First-principles data

At the r2SCAN-D4/SMD//B3LYP-D4 level, F⁻-induced Si–N bond scission in Si(NH2)2F-NHSiH3 (a cluster representing silicon nitride) in water (associative pathway, 3 additional explicit waters, etchant concentration 1 mol/L) (remark: this method missed its lab check) shows a Gibbs energy of the third intermediate relative to the separated reactants (adduct, 25 °C) of 21.3 kJ/mol, a Gibbs energy of the fourth transition state relative to the separated reactants (H transfer, 25 °C) of 33.5 kJ/mol, a Gibbs energy of the fourth intermediate relative to the separated reactants (adduct, 25 °C) of 38.8 kJ/mol, a Gibbs energy of the fifth transition state relative to the separated reactants (Si-N breaks, 25 °C) of 53.4 kJ/mol and a Gibbs energy of the product complex relative to the separated reactants (25 °C) of -16.6 kJ/mol. According to PBE0-D3(BJ)/SMD//B3LYP-D4, F⁻-induced Si–N bond scission in Si(NH2)F2-NHSiH3 (a cluster representing silicon nitride) in water (associative pathway, 3 additional explicit waters, etchant concentration 1 mol/L) (remark: this method missed its lab check) has a Gibbs energy of the third intermediate relative to the separated reactants (adduct, 25 °C) of -13.9 kJ/mol, a Gibbs energy of the fourth transition state relative to the separated reactants (Si-F forms, 25 °C) of 26.5 kJ/mol, a Gibbs energy of the fourth intermediate relative to the separated reactants (adduct, 25 °C) of -9.5 kJ/mol, a Gibbs energy of the fifth intermediate relative to the separated reactants (adduct, 25 °C) of 10.9 kJ/mol, a Gibbs energy of the sixth transition state relative to the separated reactants (H transfer, 25 °C) of 17.2 kJ/mol and a Gibbs energy of the sixth intermediate relative to the separated reactants (adduct, 25 °C) of 19.6 kJ/mol. At the PBE0-D3(BJ)/SMD//B3LYP-D4 level, the cleavage of the Sn–O bond in the tin-oxo resist model cluster Sn(CH3)(OH)2-OSn(OH)2CH3 by aqueous HF (3 additional explicit waters, etchant concentration 1 mol/L, via initial coordination of the entering group to the metal) (remark: this method missed its lab check; includes the metal's uptake of water; the metal may hold too few waters; forms with a further bridge, which can be much lower, were left out) shows a Gibbs energy of the third intermediate relative to the separated reactants (with the bond whole and a new group other than water on the metal, 25 °C) of -16.0 kJ/mol and a Gibbs energy of the product complex relative to the separated reactants (25 °C) of -20.5 kJ/mol. At the r2SCAN-D4/SMD//B3LYP-D4 level, Si–O bond cleavage in Si(OSiH3)F2-OSiH3 (a cluster model of SiO2) by HF in aqueous solution (associative pathway, 6 additional explicit waters, etchant concentration 1 mol/L) (remark: this method missed its lab check) shows a Gibbs energy of the third intermediate relative to the separated reactants (adduct, 25 °C) of 23.8 kJ/mol, a Gibbs energy of the fourth transition state relative to the separated reactants (Si-O breaks, 25 °C) of 35.7 kJ/mol and a Gibbs energy of the product complex relative to the separated reactants (25 °C) of 18.2 kJ/mol.